compound; symmetry; system; method; remark; result
CaBi2O6; P-31m; -; MACE-MPA-0 (machine-learned potential); -; V/N 15.4 Å³/atom
LaO2; C2/m; -; HSE06 hybrid DFT; -; computed band gap 5.43 eV
Au4B; R-3m; -; DFT (PBEsol); -; DOS within ~0.2 eV of E_F 0.338 states/eV per atom
La4OsRhFe2Si8; Cm; (001) plane strained biaxially by +1.5%; optPBE-vdW; -; V/N 19.3 Å³/atom
C14 Laves phase TaCo2; -; (0001) plane strained biaxially by -1%; r2SCAN meta-GGA; -; relative change in the (0001) interplanar spacing 0.750 %
ordered Ba0.5Sr1.5YO3; C2; -; r2SCAN meta-GGA; -; DOS within ~0.4 eV of E_F 0.228 states/eV per atom
ordered Ge0.25Si0.75O2; Cmmm; at the lattice parameters of SnSi3O8; DFT (PBEsol); -; computed band gap 2.69 eV
ordered Hf0.5Ti0.5S0.5Se1.5; Pm; +4.5% shear, axes [010] and [100]; N12-SX; -; computed minimum vertical band gap 0.718 eV
CaYCu4; F-43m; -; r2SCAN meta-GGA; -; bulk elastic modulus 81 GPa
La2Pt8NiPd; P63/mmc; -; r2SCAN meta-GGA; -; V/N 18.2 Å³/atom
AlB3N2P2; -; isolated sheet; DFT (PBEsol); -; average two-dimensional elastic modulus E_2D 178.6 N/m
FeNO4; C2; -; r2SCAN meta-GGA; -; magnetic moment 0.00 Bohr magnetons per atom
ordered GaAs0.5Sb0.5; R3m; (10-10) plane strained biaxially by +2%, remaining dimensions unchanged; DFT (PBEsol); -; "DOS within ~0.2 eV of E_F 0.037 states/eV per atom; E(ε) − E(0) 8.155 meV atom⁻¹; ⟨σ_∥⟩ (tension positive) 2.595 GPa"
β-O; -; -; r2SCAN+D3(BJ)+SOC; -; computed band gap 2.62 eV
LuGe; Cmcm; -; PET-MAD-S 1.6 (machine-learned potential); -; V/N 20.8 Å³/atom
LiNbFeSn; F-43m; -; optB86b-vdW; -; "harmonic mean of the directional hole effective masses 0.919 m₀; Voigt–Reuss–Hill shear modulus 75.81 GPa; E_Hill 194.6 GPa; elastic constant C11 244.3 GPa; elastic constant C12 102.6 GPa"
ScZr2Ag3Al3; Amm2; -; DFT (PBEsol); -; V/N 18.3 Å³/atom
Nb2Re2S7Te; Pm; +0.5% uniaxial strain along [010]; rVV10; -; V/N 20.0 Å³/atom
CsK2OCl; P4/mbm; -; HSE06 hybrid DFT; doubtful: it includes the strain energy of another functional's geometry; E_form -1.38 eV/atom
GeSiCSn; I212121; uniaxial strain ε = +1% along [010]; HSE06 hybrid DFT; -; "computed minimum vertical band gap 1.440 eV; harmonic mean of the directional hole effective masses 0.533 m₀; E(ε) − E(0) 0.863 meV atom⁻¹; uniaxial stress (tension positive) 1.584 GPa"
MnAgGa2; P4/mmm; -; DFT (PBEsol); -; E_form -0.06 eV/atom
VPt3Zn2; P4/mmm; (001) plane strained biaxially by +1.6%, remaining dimensions unchanged; DFT (PBEsol); -; computed band gap 0.00 eV
Mn3Fe7Co2Pd2; P4mm; at the lattice parameters of Mn3Fe7Pt2Pd2; r2SCAN meta-GGA; -; "DOS within ~0.4 eV of E_F 0.639 states/eV per atom; spin polarization P close to the Fermi level -48.03 %; maximum spin magnetic moment on a single atom 3.465 Bohr magnetons"
C17H15NO4; P1; P = 4.5 GPa; HSE06+D3; -; "d_max from O to its first coordination shell 1.229 Å; volume change -17.17 %"